## La8Co4In (C2/m)
r2SCAN results
elastic stiffness constant C11: 52.6 GPa
elastic stiffness constant C12: 29.4 GPa
elastic stiffness constant C13: 24.7 GPa
elastic stiffness constant C22: 55.1 GPa
elastic stiffness constant C23: 39.3 GPa
elastic stiffness constant C33: 59.9 GPa

## cubic Ti3TaN (No. 221)
r2SCAN results
elastic stiffness constant C11: 281 GPa
elastic stiffness constant C12: 141 GPa
elastic stiffness constant C44: 119 GPa

## monoclinic Ca2Sn3O8 (No. 12)
r2SCAN results
elastic stiffness constant C46: -4.5 GPa

## monoclinic HgCd2S3 (No. 9)
r2SCAN+rVV10 results
elastic stiffness constant C11: 88.2 GPa
elastic stiffness constant C12: 52.1 GPa
elastic stiffness constant C13: 47.2 GPa
elastic stiffness constant C22: 88.3 GPa
elastic stiffness constant C23: 47.3 GPa
elastic stiffness constant C33: 94.0 GPa

## monoclinic Ba2Ti6O13 (No. 12)
r2SCAN+U results
elastic stiffness constant C46: 2.8 GPa

## orthorhombic Y4MgAg3 (No. 47)
r2SCAN results
elastic stiffness constant C44: 19.4 GPa
elastic stiffness constant C55: 34.7 GPa
elastic stiffness constant C66: 37.1 GPa

## orthorhombic LaBi2TaO7 (No. 74)
r2SCAN results
elastic stiffness constant C11: 180 GPa
elastic stiffness constant C12: 97.9 GPa
elastic stiffness constant C13: 84.3 GPa
elastic stiffness constant C22: 348 GPa
elastic stiffness constant C23: 128 GPa
elastic stiffness constant C33: 229 GPa

## Ba6Pd2Au (C2/m)
r2SCAN+rVV10 results
elastic stiffness constant C11: 18.0 GPa
elastic stiffness constant C12: 10.8 GPa
elastic stiffness constant C13: 9.8 GPa
elastic stiffness constant C22: 27.3 GPa
elastic stiffness constant C23: 8.7 GPa
elastic stiffness constant C33: 22.2 GPa

## trigonal Rb2NaIrBr6 (No. 164)
r2SCAN+rVV10 results
elastic stiffness constant C11: 33.8 GPa
elastic stiffness constant C12: 10.2 GPa
elastic stiffness constant C13: 3.0 GPa
elastic stiffness constant C33: 18.1 GPa
elastic stiffness constant C44: 1.6 GPa
elastic stiffness constant C14: 1.5 GPa

## Hf3Zr3MnBi2 (P-62m)
r2SCAN results
elastic stiffness constant C11: 185 GPa
elastic stiffness constant C12: 86.0 GPa
elastic stiffness constant C13: 73.6 GPa
elastic stiffness constant C33: 129 GPa
elastic stiffness constant C44: 77.0 GPa

## orthorhombic CoNi2B (No. 63)
r2SCAN results
elastic stiffness constant C44: 91.8 GPa
elastic stiffness constant C55: 155 GPa
elastic stiffness constant C66: 128 GPa

## hexagonal SrPt2Zn3 (No. 191)
r2SCAN results
elastic stiffness constant C11: 140 GPa
elastic stiffness constant C12: 61.1 GPa
elastic stiffness constant C13: 91.3 GPa
elastic stiffness constant C33: 216 GPa
elastic stiffness constant C44: 44.2 GPa

## monoclinic WNi3Rh (No. 11)
r2SCAN results
elastic stiffness constant C44: 64.1 GPa
elastic stiffness constant C55: 87.3 GPa
elastic stiffness constant C66: 75.2 GPa
elastic stiffness constant C15: -16.4 GPa
elastic stiffness constant C25: 4.5 GPa
elastic stiffness constant C35: 0.6 GPa

## tetragonal MgZr4 (No. 87)
r2SCAN results
elastic stiffness constant C16: -13.6 GPa

## monoclinic Rb2Sb2OF10 (No. 14)
r2SCAN results
elastic stiffness constant C11: 31.9 GPa
elastic stiffness constant C12: 3.8 GPa
elastic stiffness constant C13: 8.4 GPa
elastic stiffness constant C22: 28.9 GPa
elastic stiffness constant C23: 9.4 GPa
elastic stiffness constant C33: 39.6 GPa

## triclinic Ba2Cu2FeF12 (No. 2)
r2SCAN+U results
elastic stiffness constant C44: 35.4 GPa
elastic stiffness constant C55: 35.9 GPa
elastic stiffness constant C66: 29.7 GPa
elastic stiffness constant C14: -4.4 GPa
elastic stiffness constant C15: 2.8 GPa
elastic stiffness constant C16: 7.6 GPa